## oxygen monovacancy in the near-interface region of nitrogen-incorporated SiO$_{2}$ on the 4H-SiC polar faces, defect 0.9 Å deep in amorphous SiO$_{2}$ from interface no. 1, nitridated SiO$_{2}$ on the Si face of (0001) 4H-SiC, at a site bound to 2 Si
HISS results
remark: one site in one model; shallow levels aren't counted
lowest-formation-energy charge state with the Fermi level at the valence band edge of 4H-SiC: 2 e
q(E$_{F}$ = E$_{C}$), 4H-SiC: 0.00 e